DFT results

| Formula | Theory | Log10 of the permeability in mol/(m s Pa^½) |
|---|---|---|
| H in Pd with 1000 ppm vacancies at 100 °C | PBE with harmonic transition-state theory and trapping | -7.947 |